Crystal; Symmetry; Theory; Calculated band gap [eV]
VBO4; #141; HSE06; 2.39
Ca2AlO3Cl; #129; HSE06; 5.67
Cu2CdGeSe3S; #8; HSE06; 1.05
SbB3O6; #173; HSE06; 5.06
tau-boride Ti3Ni20B6; -; r2SCAN; 0.00
MgIn7V7O28(SO4); #1; r2SCANh; 4.61
CaPbS2; #166; G0W0 with spin-orbit coupling; 2.30
ReIrAl3; Cmcm; r2SCAN; 0.00